DFT results

Formula & Symmetry & System & Method & Remark & Result \\
\hline
originally bare monoclinic HfO₂(1̄11) to which HBr has been added at 0.8 per nm² & - & recoil ejection of HfBr from the surface, whole HfBr group kicked away from the surface along its normal, ligands shared with neighbours included, 6 Hf-O and 2 Br-Hf surface bonds, Hf 2.03 Å below the topmost atom, 1.31 nm² slab cell at 0 K & DFT (r2SCAN) & - & mean length of its Hf-O bonds to the surface before the kick 2.14 Å; mean length of its Br-Hf bonds to the surface before the kick 3.15 Å; Hf–Br distance inside the group before the recoil kick 3.46 Å; group Bader charge q_Bader before recoil 1.91 e; pre-kick Bader charge of the kicked Hf 2.61 e; average net atomic charge (Bader) per Hf atom bonded to it before the recoil is applied 2.61 e \\
α-quartz silica & P3₂21 & pair made of an arsenic-for-silicon substitution and a gallium-for-silicon substitution (As_Si–Ga_Si), charge -1, spin 1/2, about C1 symmetry, nucleus: O with 1 As at 1.69 Å and 1 Ga at 1.82 Å, 1.69 Å from the atom with the most spin & r2SCAN on HSE06 geometries & this charge is never the stable one & electric quadrupole interaction constant eQV_zz/h of O-17 -8.20 MHz; net spin within the atom's Voronoi cell 0.032 electrons \\